Calculations on ZnPbF$_6$ (R$\bar{3}$) (under uniaxial strain of +3% in the [1$\bar{1}$00] direction, other dimensions fixed) with PBE0+SOC yield a lowest zone-center optical phonon frequency (negative if imaginary) of 78.40 cm^-1.

With PBEsol, we obtain for CsCu$_2$BiCl$_6$ (R$\bar{3}$) a lowest zone-center optical phonon frequency (negative if imaginary) of 22.75 cm^-1, an average high-frequency dielectric constant of 3.642, a static refractive index n(0) averaged over directions of 1.908 and an optical birefringence (extraordinary minus ordinary) of -0.365.

With PBEsol, we obtain for ordered In$_{0.5}$Al$_{0.5}$N (P3m1) (+0.5% uniaxial deformation along [0001]) a lowest zone-center optical phonon frequency (negative if imaginary) of 142.4 cm^-1, a directionally averaged lattice thermal conductivity κ$_L$ at room temperature of 86.55 W/(m·K), a 300 K lattice thermal conductivity (LTC) transverse to the c axis of 94.22 W/(m·K), a κ$_L$,c(300 K) of 71.19 W/(m·K) and a Tr(κ$_L$)/3 at room temperature with zero isotopic mass variance of 87.41 W/(m·K).

Calculations on Y3ScO6 (R-3) with r²SCAN+D3(BJ) yield a lowest zone-center optical phonon frequency (negative if imaginary) of 107.6 cm^-1, an average high-frequency dielectric constant of 3.861, a static refractive index n(0) averaged over directions of 1.965 and an optical birefringence (extraordinary minus ordinary) of -0.019.

Calculations on MnHfF$_6$ (Fm$\bar{3}$m) with PET-OMat-S (machine-learned potential) yield a lowest zone-center optical phonon frequency (negative if imaginary) of 17.48 cm^-1.

With MACE-MPA-0 (machine-learned potential), we obtain for Ba$_3$Ti$_2$S$_6$ (I4/mmm) (+1% equibiaxial strain in (001), other strain components zero) a lowest zone-center optical phonon frequency (negative if imaginary) of 41.33 cm^-1.

Calculations on KInS$_2$ (I$\bar{4}$m2) with PET-OMat-S+D3(BJ) (machine-learned potential) yield a lowest zone-center optical phonon frequency (negative if imaginary) of 76.91 cm^-1.

Calculations on ScHfAl$_4$ (F$\bar{4}$3m) with PET-OMat-S (machine-learned potential) yield a lowest zone-center optical phonon frequency (negative if imaginary) of 143.6 cm^-1.

Calculations on HgNi (Pm$\bar{3}$m) ((001) plane strained biaxially by -2.25%) with PBEsol yield a lowest zone-center optical phonon frequency (negative if imaginary) of 179.2 cm^-1.

With PET-MAD-S 1.6 (machine-learned potential), we obtain for LaIrAs (I4$_1$md) a lowest zone-center optical phonon frequency (negative if imaginary) of 41.98 cm^-1.

With MACE-MPA-0+D3(BJ) (machine-learned potential), we obtain for Sr$_2$Sc$_2$O$_5$ (P4/mmm) a lowest zone-center optical phonon frequency (negative if imaginary) of -51.92 cm^-1.

With r2SCAN, we obtain for KZrPO$_5$ (C2/c) a lowest zone-center optical phonon frequency (negative if imaginary) of 52.16 cm^-1, an average high-frequency dielectric constant of 3.229 and a static refractive index n(0) averaged over directions of 1.797.